Na4GaAl2Si3O12Cl in Cc was studied in Boltzmann equation in r2SCAN, where its proportion of κ_L due to wave-like phonon tunnelling at 300 K (Boltzmann equation, r2SCAN) equals 12.72 % and its mean fractional phonon linewidth ⟨Γ/ω⟩ at T = 300 K from r²SCAN equals 2.4 %.
Within r2SCAN+rVV10, Sn2Si2O7 in P-1 is found to have a formation energy of -2.38 eV atom⁻¹.
Sc3ReO in R-3c, no. 167 was studied in r²SCAN, where its ρ_calc equals 6.95 g/cm3, its energy relative to the most stable decomposition products equals 116 meV per atom, its cohesive energy equals 5.78 eV atom⁻¹ and its Fermi-level density of states equals 0.73 per eV per atom.
Within r²SCAN, Sr4Nb3O10 in I4/mmm, no. 139 is found to have an incompressibility of 164 GPa.
Within r2SCAN+rVV10, from the Fermi surface, TlCuSe2 in I-42d, no. 122 is found to have an average unscreened plasma frequency of 0.27 eV.
SnAsTe3 in R3m, no. 160 was studied in r²SCAN, where its principal plasma energy ratio ħω_p,mid/ħω_p,max equals 0.97, its solar absorptivity of a planar surface equals 33 %, its visible light transmittance of a film 10 nm thick equals 9 %, its plasmonic figure of merit −ε′/ε″ at 633 nm equals 0.06, its reflectance (633 nm) equals 64 % and its difference in %R between polarizations (λ = 633 nm) equals 1 points.
The (105) facet of Y3As2S in Immm, no. 71 was studied in r2SCAN+rVV10, where its work function φ equals 3.00 eV.
ScSbTe3 in R3m, no. 160 was studied in r2SCAN, of the electrons alone, at long wavelengths, where its linear birefringence equals 0.770 and its refractive index (RI) equals 4.228.
Si3P4 in I-42m was studied in r²SCAN, where its magnetization M equals 0.00 Bohr magnetons per atom.
Within DD-r2SCANH with spin-orbit coupling, YAlO3 in Pnma is found to have a computed energy gap of 8.63 eV.
Within AMSET without the carriers' screening of phonons (r2SCAN's bands fitted to HSE06's, with spin-orbit coupling), kesterite Cu2ZnGeS4 in I-4 is found to have an AMSET-calculated hole mobility μ_h at 600 K of 23 cm2/V·s, a peak thermoelectric power factor (PF) for holes calculated with AMSET at 600 K of 30.9 μW/(cm K²), a Seebeck coefficient calculated with AMSET at 600 K and a hole concentration of 10¹⁹ cm⁻³ of 484 μV/K, a dimensionless figure of merit at 600 K, optimized over hole concentration, for an assumed phonon thermal conductivity of 0.98, a hole mobility μ_h at 600 K along the second-highest-mobility axis (AMSET) of 22 cm2/V·s and a 1/τ_POP (holes, pure crystal, 600 K) of 82.6 per ps.
InSb4Te7 in P-3m1, no. 164 was studied in r²SCAN, where its signed spin polarisation of the current (majority +, minority −) equals 0.00 %, its lowest Drude plasma frequency in any crystal direction equals 1.46 eV, its largest principal plasma frequency equals 1.64 eV, its resistivity–mean free path product equals 64.7 10⁻¹⁶ Ω m², its minimum ρλ over the transport axes equals 61.1 10⁻¹⁶ Ω m² and its resistivity scaling figure of merit ρ_0 × λ (worst axis) equals 73.2 10⁻¹⁶ Ω m².
Cs3P2 in C2/c, no. 15 was studied in HSEsol, where its maximum atomic magnetic moment μ_max equals 0.14 Bohr magnetons and its saturation magnetic polarisation J_s equals 0.06 T.
Within HSE06, YMoN3 in Pna21 is found to have a computed minimum direct band gap of 2.20 eV.
TlBiSe2 in R-3m, no. 166 (temperature: 600, bands: hse06, doping: 19) was studied in Boltzmann transport in two models of scattering (r2SCAN's bands fitted to HSE06's, with spin-orbit coupling), where its two-signed thermopower at 600 K equals -9 μV/K.
CuAu-I-type Ga2SbAs (element: Sb) was studied in PBEsol, harmonic, where its lowest zone-centre optic phonon wavenumber calculated with PBEsol (negative when imaginary) equals 60 cm⁻¹, its GGA-PBEsol frequency of the top Gamma-point phonon excluding the LO shift equals 240 cm⁻¹, its lowest cell-doubling zone-boundary phonon frequency from PBEsol (imaginary frequencies given as negative) equals 45 cm⁻¹, its largest imaginary phonon frequency from PBEsol (shown as negative, 0 if none) equals 0 cm⁻¹, its maximum lattice vibrational frequency at the PBEsol level equals 251 cm⁻¹ and its mean vibrational frequency calculated with the PBEsol functional equals 157 cm⁻¹.
In the lab, MgSiO3 (bridgmanite, Pnma) shows a shear modulus of 184.2 GPa. In the lab, MgSiO3 (phase not stated) shows a Young's modulus of 90 GPa (ceramic). MgSiO3 in P-1, no. 2 was studied in r²SCAN, where its rigidity modulus equals 61 GPa and its Young modulus equals 154 GPa.
Within r2SCAN+rVV10, Sc4In2O9 in P-3c1, no. 165 is found to have a magnetization M of 0.00 Bohr magnetons per atom.
The (001) facet of NdCd6 in P4/mmm, no. 123 was studied in r²SCAN, where its γ_surf equals 0.73 J/m².
PrCdPO in R-3m, no. 166 was studied in r2SCAN+rVV10, where its formation energy equals -1.91 eV atom⁻¹.
Within r²SCAN, HfZr2Ir3 in Immm, no. 71 is found to have a magnetization M of 0.00 Bohr magnetons per atom.
When CdSnAs2 (I-42d) is measured, the thermal conductivity is 4 W/(m K) (298 K). chalcopyrite CdSnAs2 in I-42d was studied in Boltzmann equation in r2SCAN+rVV10 (remark: without scattering by electrons), where its r2SCAN Boltzmann-transport lattice thermal conductivity anisotropy (highest/lowest direction) at 300 K equals 1.01, its 300 K lattice thermal conductivity (LTC) in the lowest-κ direction from r2SCAN Boltzmann transport calculations equals 8.06 W m⁻¹ K⁻¹ and its average κ_L at 300 K (BTE, r2SCAN) equals 8.11 W m⁻¹ K⁻¹.
Within G0W0 from r2SCAN, half-Heusler MgCuSb in F-43m is found to have a G0W0 electron lifetime at 2 eV of 10.5 fs, a G0W0 electron inelastic scattering length at 2 eV of 10.0 nm, a G0W0 electron inelastic scattering length at 5 eV of 3.9 nm, a G0W0 quasiparticle lifetime of holes 2 eV below the Fermi level of 10.2 fs and an inelastic mean free path (IMFP) of 2 eV holes from G₀W₀ of 8.3 nm.
Within Boltzmann equation in r2SCAN+rVV10, Cd4Se3S in Pmn21, no. 31 is found to have a proportion of κ_lat due to interband phonon tunnelling at 300 K (r2SCAN with vdW interactions) of 3.13 %, a r2SCAN Boltzmann-transport lattice thermal conductivity anisotropy (highest/lowest direction) at 300 K of 1.10, a 300 K lattice thermal conductivity (LTC) in the lowest-κ direction from r2SCAN Boltzmann transport calculations of 4.46 W m⁻¹ K⁻¹, a mean fractional phonon linewidth ⟨Γ/ω⟩ at T = 300 K from vdW-corrected r²SCAN of 2.5 % and an average κ_L at 300 K (BTE, r2SCAN) of 4.61 W m⁻¹ K⁻¹.
Within r²SCAN, Sc2Rh3Ge5 in Cmc21, no. 36 is found to have a smallest zone-centre mode Grüneisen parameter γ_i (ω > 50 cm⁻¹) of 0.36, a mode Grüneisen parameter of the highest-frequency zone-center phonon of 1.60, a pressure coefficient dν/dP of the highest optical mode at Γ of 3.23 cm⁻¹ per GPa, a frequency of the highest optical mode at q = 0 neglecting LO–TO splitting of 281 cm⁻¹, a pressure derivative of the highest Raman-active phonon frequency of 3.23 cm⁻¹ per GPa and a bulk modulus from hydrostatic compression of 139 GPa.
Li2CN2 in I4/mmm, no. 139 was studied in HSE06, where its formation energy equals -0.69 eV atom⁻¹.
Within r²SCAN, Zr6IrSb2 in P-62m, no. 189 is found to have a rigidity modulus of 68 GPa and a Young modulus of 173 GPa.
Within r²SCAN, the (210) facet of In4GeSe4 in Pa-3, no. 205 is found to have a γ_surf of 0.52 J/m².
KLaI4 in P2/c was studied in r²SCAN, where its formation energy equals -1.72 eV atom⁻¹.
Li2MgHfS4 in C2/m (temperature: 600, bands: hse06, carriers: electrons, doping: 19) was studied in perturbation theory (r2SCAN), where its ε_∞ (AMSET input) equals 5.9.
CsAsTe2 in P21/c, no. 14 was studied in r2SCAN+rVV10, where its magnetization M equals 0.00 Bohr magnetons per atom.
Within HSE06, RbY(TeO3)2 in Pnma, no. 62 is found to have a computed energy gap of 4.29 eV.